DFT results

ωB97M-V/C-PCM//B3LYP-D4 predicts that the aqueous reaction H2O + Se(GeH3)(GeH2OH) → SeH(GeH3) + GeH2(OH)2 (undissociated molecules at 1 mol/L in pure water, no explicit solvent) (remark: checked against only a few measurements) has a Δ_rG(25 °C) of 14.6 kJ/mol. harmonic transition-state theory on rev-vdW-DF2 predicts that Ir(acac)(CO)2_ad → Ir(CH3C(O)CC(CH3)O)(CO)2_ad + H_ad on iridium (111) bearing 3.7 preadsorbed NH per nm² (1.61 nm² cell, acac: acetylacetonate) (remark: this method missed its lab check on clean surfaces' barriers; the layer has a lower arrangement that the search missed; the barrier may be far too high, as the path may not begin at the reactant's lowest pose; the search may have missed a lower arrangement of the layer; may be too fast, as any rise to the separated fragments isn't counted) has a log10(k_1/s⁻¹), forward step, T = 200 °C of 2.9, a log10(k_1/s⁻¹), forward step, T = 300 °C of 4.6, a log10(k_1/s⁻¹), forward step, T = 400 °C of 5.8 and a decadic logarithm of the reactive sticking coefficient at 300 °C in the absence of blocking by the layer of 0.0. collision theory for hard spheres 5 Å across gives the insertion ReCl5(g) + SiF2(g) → Re(SiClF2)Cl4(g) (remark: not checked against measurements; no saddle was found, and the real rate may be far lower; may be far slower at low pressure; a second search found a slower path, over a saddle) an upper limit to log₁₀ k at 100 °C (high-pressure limit, k in cm³ molecule⁻¹ s⁻¹) of -9.5, an upper limit to log₁₀ k at 200 °C (high-pressure limit, k in cm³ molecule⁻¹ s⁻¹) of -9.5, an upper limit to log₁₀ k at 300 °C (high-pressure limit, k in cm³ molecule⁻¹ s⁻¹) of -9.4 and an upper limit to log₁₀ k at 400 °C (high-pressure limit, k in cm³ molecule⁻¹ s⁻¹) of -9.4. rev-vdW-DF2 with HSE06 band edges predicts that Li on the Al site (Li_Al) in Al4Sb3As (No. 215) (ordered alloy, chemical potentials referenced to the elemental phases) (remark: not checked against measurements) has a formation energy with the Fermi level at midgap of 0.79 eV and a most stable charge state with the Fermi level at midgap of -2 e. DFT-HSE06 predicts that an interstitial Pd atom (Pd_i) in GaAl7N8 (No. 8) (chemically ordered alloy) (remark: a lower state may be missing; not converged with the cell's size; this method missed its lab check on levels) has a no-phonon line energy for electron trapping by the defect in charge state +1 of 3.38 eV, a lattice relaxation energy for electron capture by the +1 charge state of 0.72 eV, an E_em (radiative e⁻ capture, initial charge +1) of 2.66 eV and a full width at half maximum of the emission band at 300 K for electron capture at charge +1 of 0.58 eV. DFT-r2SCAN gives Co diffusing along the Cu(111)/TiN(111) CSL interface (Ti termination) (periodic interface cell with 4:3 surface cells, 30° between the lattices, TiN strain -2.4% × -2.4%) (remark: this method missed its lab check; an idealized interface) a relative energy of substitutional Co, referenced to the most stable Co state there of 0.00 eV. HSE06-D3(BJ) on r2SCAN+rVV10 geometries gives a bilayer of boron phosphide on WSSe (S-W-Se from the bottom) in AbA Ba stacking (sites lettered from the bottom, anions in capitals, strained to a common lattice) (remark: not checked against measurements) an out-of-plane potential difference (top minus bottom, in vacuum) of 792.0 mV. DFT-PBEsol predicts that an fcc Au bicrystal with Σ9 (221)[1-10] symmetric tilt grain boundaries (0 K tensile test along the GB normal without lateral cell relaxation, 450 eV cutoff, 76-site bicrystal with a minimum width of 5.8 Å and a boundary every 13 Å) (remark: not checked against measurements; usually a few % past an instability) has a theoretical tensile strength (peak normal stress) of 14.0 GPa. r2SCAN+rVV10 predicts that wurtzite AlN co-doped with Be (8.33% of cation sites) and Ge (8.33% of cation sites) (zero pressure, single Al40Be4Ge4N48 SQS realization, lowest switching path found with all atoms free to move independently, 48 f.u.) (remark: not checked against measurements) has a polarisation switching barrier of 85.1 meV per formula unit. rev-vdW-DF2 predicts that the band of the symmetric Ga-C stretch of CH3 bonded to Ga (one mode per cell) at the reacting site before the step O-GaMe2* + H2O → O-GaMe(OH)* + CH4 (earlier: GaMe3 binds at O-H and loses Me as CH4) on amorphous InGaZnO4 surface with 6.9 OH groups per nm² (slab model with a cell area of 1.2 nm²) (remark: one small patch, and a learned potential made the glass) has a d_avg of the bonds involved in the stretching mode of 1.966 Å. r2SCAN with half a core hole predicts that an O atom (neighbours Zn at 2.00 Å (which has 4 O), Zn at 2.01 Å (4 O), In at 2.15 Å (6 O), Zn at 2.20 Å (5 O)) in a-In-Zn-O (cation ratio In:Zn = 2:1) (defect-free, melt-quenched sample 2, broadened by 1 eV, energy scale aligned to the experimental peak of ZnO) (remark: not checked against measurements; a learned potential made the glass) has an O K-edge absorption cross section at the 1st of 4 peaks of 1.18 Mb, an oxygen K-edge photoabsorption cross section at peak 2 of 4 of 0.97 Mb, an O K-edge XANES peak cross-section (peak 3 of 4) of 0.68 Mb and an O K-edge absorption cross section at the 4th of 4 peaks of 0.45 Mb. non-spin-polarized r2SCAN+rVV10//rev-vdW-DF2 predicts that the reaction CH2C(CH2)NH* → CH2C(CH2)N* + H* on η2-CuAl(001) (remark: the same calculation in rev-vdW-DF2 missed its lab check; these minima needn't be the lowest) has an activation barrier of the forward step, referenced to the local minimum just before the saddle point of 1.822 eV and an activation energy for the back reaction from the local minimum just after the saddle point of 0.839 eV. DFT-r2SCAN gives an O atom (bonded to 1 In and 3 Zn; 3.43 Å from the defect) at interstitial H (charge +1; as a hydroxyl; nearest metals Zn at 2.3 Å, Zn at 2.4 Å, Zn at 2.8 Å, Zn at 2.8 Å and Zn at 2.8 Å) in a-In-Zn-O (cation ratio In:Zn = 1:5) (remark: such values missed their lab check; a learned potential made the glass; the sign means little, as η is near 1) a ¹⁷O NMR quadrupolar coupling parameter C_Q of -2.41 MHz and a quadrupolar asymmetry parameter η_Q of 1. HSE06 on r2SCAN geometries gives an O atom (bonded to 1 In and 2 Ga; 3.44 Å from the defect) at an O vacancy holding one H (charge -1; as H on metal; the missing O was bonded to 2 In and 1 Ga; nearest metals In at 1.6 Å, Ga at 1.8 Å, In at 2.5 Å, Ga at 3.1 Å and Ga at 3.3 Å) in amorphous In-Ga oxide (In:Ga = 1:2) (remark: such values missed their lab check; a learned potential made the glass; metals trap two of the electrons, and in HSE06 such forms are almost never as stable as charge +1) a ¹⁷O NMR quadrupolar coupling parameter C_Q of 5.71 MHz. HSE06-D3(BJ)//r2SCAN+rVV10 predicts that the reaction O-Fe(C5H5)* + N2H4 → O-Fe(NHNH2)* + CpH (co-reactant's ligand exchange; following O-H* + FeCp2 → O-Fe(C5H5)* + CpH; the grafted Fe is bonded to one O and one OH of the surface) on alpha-cristobalite SiO2 (101) surface, single silanol coverage 4.9 /nm² (1.63 nm² simulation cell) (remark: r2SCAN+rVV10 missed its lab check on barriers; a lower path may exist) has a surface reaction barrier from the adsorbed reactant, E_act of 1.51 eV, an E_TS relative to separated reactants of 0.40 eV, a reverse barrier from the adsorbed products of 0.48 eV and a ΔE‡_overall, largest rise from any state to a subsequent one, desorption step included of 1.81 eV. DFT-r2SCAN gives an O atom (bonded to 3 In at 2.05 to 2.08 Å) in amorphous-phase In2O3 (pristine, quenched model 7) (remark: such values missed their lab check; a learned potential made the glass) a ¹⁷O NMR quadrupolar coupling parameter C_Q of 5.84 MHz and a quadrupolar asymmetry parameter η_Q of 0.08. HISS predicts that Mo on the Al site (Mo_Al) in α-alumina (M_tot = 0 μ_B at q = +3, M_tot = 1 μ_B at q = +2) (remark: such values missed their lab check) has a Franck–Condon shift d_FC in charge state +3, from the geometry of charge state +2 of 1.29 eV, a dimensionless Huang–Rhys coupling constant S for the defect relaxing in charge state +3 from its charge +2 geometry of 16, a 1D effective phonon energy ħΩ, charge +3, +3/+2 CCD of 70 meV, a Franck–Condon shift d_FC in charge state +2, from the geometry of charge state +3 of 1.34 eV, a dimensionless Huang–Rhys coupling constant S for the defect relaxing in charge state +2 from its charge +3 geometry of 17 and a 1D effective phonon energy ħΩ, charge +2, +3/+2 CCD of 70 meV. HSE06 ΔSCF on r2SCAN geometries predicts that an O atom (of a hydroxyl; neighbours Zn at 2.06 Å (which has 4 O), In at 2.28 Å (5 O), In at 2.38 Å (5 O); H at 0.981 Å; 0.98 Å from the defect) at interstitial H (charge +1; as a hydroxyl; nearest metals Zn at 2.4 Å, In at 2.7 Å, In at 2.7 Å, Zn at 2.9 Å and Zn at 3.0 Å) in amorphous indium gallium zinc oxide with an atomic ratio of In:Ga:Zn = 2:1:3 (remark: a learned potential made the glass; without the cell's charged background, about 0.2 eV higher per unit of positive charge) has a ΔE_B(O 1s) with respect to the pristine-film O average of 1.53 eV. ωB97X-D3(BJ) gives the transition state of the gas-phase addition MoO2(acac)2 + NH3 → Mo(NH2O)(acac)2(OH) (singlet path, step 1 of 2; acac: acetylacetonate) a distance between the H and N atoms whose bond is broken in the reaction of 1.03 Å, a H-N Mayer bond order (bond broken by the reaction) of 0.94, a r_H–O (bond formed during the reaction) of 2.13 Å, a hydrogen-oxygen bond order from Mayer analysis for the bond that the reaction forms of 0.00, a r_N–O (bond formed during the reaction) of 3.69 Å and a nitrogen-oxygen bond order from Mayer analysis for the bond that the reaction forms of 0.00. r2SCAN+rVV10//rev-vdW-DF2 predicts that the reaction Zr(MeCp)* → Zr* + (MeCp)* on Al-terminated D023-ZrAl3(110) (remark: this method puts whole depositions too far uphill) has a reaction energy E_rxn, non-interacting separate adsorbates of 2.03 eV. r2SCAN-D4//ωB97X-D3(BJ) predicts that the ligand-exchange pathway from BBr3 + TiCl4 to BBr2Cl + TiBrCl3 in the gas phase (remark: not checked against measurements) has an enthalpy of the singlet transition state for step 1 of 2 relative to the separated reactants at 298 K of 36.4 kJ/mol. PBEsol ΔSCF on HSE06 geometries predicts that an O atom (bonded to 1 Si at 1.62 Å and 2 In at 2.04 to 2.36 Å; 3.1 Å from the defect's centre; 0.5 Å into the amorphous InGaZnO4 from the interface) at an O vacancy with added 2 H (charge +2; 1.1 Å into the amorphous SiO2 from the interface) in a stack of amorphous InGaZnO4 capped with amorphous SiO2 (model no. 2) (remark: atoms' shifts narrowly missed their lab check; one small model of the interface) has an O 1s core-level shift (CLS) referenced to the same atom in the defect-free cell of 0.91 eV, an initial-state O 1s binding energy shift relative to the same atom in the defect-free structure of 0.97 eV and an O 1s chemical shift due to final-state effects, relative to the same atom in the defect-free system of -0.06 eV. optB86b-vdW on r2SCAN geometries gives Ge migration by the vacancy mechanism in Ta2AlC (P63/mmc) (on Al's site, paired with a vacancy of Al) (remark: not checked against measurements; activation energies built on it missed their lab check) an in-plane migration barrier, (001) plane of 0.70 eV and a peak energy of the highest impurity–vacancy exchange step, measured from the most strongly bound impurity–vacancy pair of 0.45 eV. RPBE on r2SCAN geometries gives Pd diffusing by the vacancy mechanism in tungsten disilicide (No. 139) (substitutional on the Si site, paired with V_Si) (remark: not checked against measurements; activation energies built on it missed their lab check) an in-plane migration barrier, (001) plane of 0.48 eV, an E_m (3D), upper bound of 2.12 eV and a peak energy of the highest impurity–vacancy exchange step, measured from the most strongly bound impurity–vacancy pair of 0.19 eV. LAK with a full core hole on r2SCAN geometries predicts that an O atom (neighbours In at 1.99 Å (which has 4 O), In at 2.15 Å (5 O), In at 2.21 Å (5 O); 1.94 Å from the defect) at an O vacancy (charge +2; the missing O was bonded to 3 In; nearest metals In at 1.9 Å, In at 2.0 Å, In at 2.2 Å, In at 3.7 Å and In at 3.9 Å) in a-In-Zn-O (cation ratio In:Zn = 5:1) (convolved with a 1 eV broadening function, energies calibrated on the observed peak of ZnO) (remark: not checked against measurements; a learned potential made the glass) has an O K-edge absorption cross section at the 1st of 3 peaks of 0.88 Mb, an oxygen K-edge photoabsorption cross section at peak 2 of 3 of 0.66 Mb and an O K-edge XANES peak cross-section (peak 3 of 3) of 0.54 Mb. harmonic transition-state theory on RPBE//rev-vdW-DF2 gives HCOOH* decomposition to COOH* + H* over Rh(111) in the presence of coadsorbed ethylcyclopentadienyl (EtCp) at 1.9 nm⁻² (periodic surface cell of 1.57 square nanometres) (remark: the reactant is unbound in this method, so this means little) a log10(k_1/s⁻¹), forward step, T = 200 °C of 7.3, a log10(k_1/s⁻¹), forward step, T = 300 °C of 8.3 and a log10(k_1/s⁻¹), forward step, T = 400 °C of 9.0. harmonic transition-state theory on optB88-vdW//rev-vdW-DF2 gives the reaction Si3H8* → SiH3SiHSiH3* + H* on Si-terminated tetragonal MoSi2(112) precovered with 3.6 (Cp) per nm² (periodic surface cell of 1.65 square nanometres) (remark: the same calculation in rev-vdW-DF2 missed its lab check on clean surfaces' barriers; the barrier may be too high, as the path starts above the reactants' lowest state; the layer rearranges into a higher form than its reference, and a lower one may exist; the search may have missed a lower arrangement of the layer) a log10(k_1/s⁻¹), forward step, T = 200 °C of -2.7, a log10(k_1/s⁻¹), forward step, T = 300 °C of -0.3, a log10(k_1/s⁻¹), forward step, T = 400 °C of 1.5 and a decadic logarithm of the reactive sticking coefficient at 300 °C in the absence of blocking by the layer of -12.6. TASK gives an O vacancy near the interface of SiO2 on the polar faces of 4H-SiC (model 3) (2.7 Å into the amorphous SiO2 from interface 1, the Si face, (0001), of 4H-SiC against SiO2, at a site bonded to 2 Si) (remark: one site in one model; one charge is only metastable; the same calculation in HSE06 missed its lab check) an E(+1/0) − E_V in terms of the 4H-SiC valence band edge of -0.43 eV. DFT-r2SCAN gives Si on In's site next to a vacancy of P in zinc-blende InP (F-43m) (charge +1, Cs symmetry, local vibrational mode: the highest of 5) a fraction of the mode's kinetic energy localized on the defect's Si atom of 0.56, a higher of the kinetic energy distribution (KED) fractions for the 2 phosphorus atoms 2.29 Å from the defect's silicon of 0.22, a fraction of the mode's kinetic energy on a P atom 2.29 Å from the defect's Si atom (smaller fraction of 2 such atoms) of 0.19 and a displacement angle θ relative to ⟨110⟩ (defect Si) of 3 degrees. DFT-r2SCAN gives diffusion of the interstitial H along the coincidence interface of Si-terminated NiSi2(111) with N-terminated TiN(111) (periodic interface cell with 7:12 surface cells, 10.9° between the lattices, TiN strain -2.8% × -2.8%) (remark: this method missed its lab check; an idealized interface) a ΔE_m ([-101]) of 0.82 eV, a ΔE_m ([1-21]) of 0.82 eV, a lowest activation energy for migration along the boundary minus that in the bulk of 0.54 eV and a migration barrier in the easiest direction minus the bulk's, plus the segregation energy of -1.23 eV. PBEsol ΔSCF on r2SCAN+rVV10 geometries gives a surface O atom (bonded to 2 Hf; 0.8 Å below the adsorbate-free surface's top heavy atom) beside reacted hexafluorobutadiene (turned into C4HF6 (with H from the slab, on Hf and O)) on hydroxylated (001) face of monoclinic-phase HfO2 bearing 7.6 bridging OH groups per square nanometer (areal coverage of 0.95 per square nanometer) (remark: its lab check passed, but had no case like this; other products may be lower) an O 1s binding energy (referenced to the vacuum level of the adsorbate-free surface, calibrated to one measured line) of 534.32 eV and an O 1s binding energy shift relative to the substrate peak of -1.09 eV. RPBE//r2SCAN+rVV10 predicts that the reaction Si-H* + SiH3(NiPr2) → Si-SiH3* + HNiPr2 (ligand exchange on a hydrogen-ended surface) on 4H-SiC(0001), with one H on each top Si atom (0.98 nm² cell) (remark: not checked against measurements; on the hexagonally stacked one of this polytype's two terraces) has a reactant adsorption energy (negative if bound) of 0.25 eV, a net energy change from isolated reactants to isolated products of 0.37 eV, a net energy change for adsorption plus surface reaction, starting from separated reactants and excluding product desorption of 0.69 eV and a desorption energy of the gas-phase product of -0.32 eV.